Simulation summary

Formula	Symmetry	Case	Functional	Remark	Result
Ni2In3	P-3m1	averaged over orientations, single crystal with fully diffuse surfaces	PBEsol + a Boltzmann size-effect model	not checked against measurements; its bulk resistivity comes from a calculation that missed its lab check	ρ_film (5 nm, 295 K) 20.8 μΩ-cm; ρ_film (10 nm, 295 K) 14.5 μΩ-cm; ρ_film (20 nm, 295 K) 11.0 μΩ-cm; ρ_film (50 nm, 295 K) 8.76 μΩ-cm
B2 CdCa	-	r²SCAN geometry	HSE06 + Boltzmann transport with a constant mean free path	not checked against measurements	orbital MR (B ⊥ I, Bλ = 100 T nm, three-axis average) 1.8 %; orbital MR (B ⊥ I, Bλ = 1000 T nm, three-axis average) 31 %; longitudinal orbital magnetoresistance Δρ/ρ at Bℓ = 100 T nm, averaged over three axes 0.39 %; longitudinal orbital magnetoresistance Δρ/ρ at Bℓ = 1000 T nm, averaged over three axes 6.1 %